RPBE gives C at the Σ13 (320)[001] STGB in fcc Cu (A = 0.69 nm² per solute) (remark: the same calculation in r2SCAN missed its lab check) a segregation energy from interstitial solution in bulk copper to the energetically most favourable site (negative if bound) of -0.50 eV.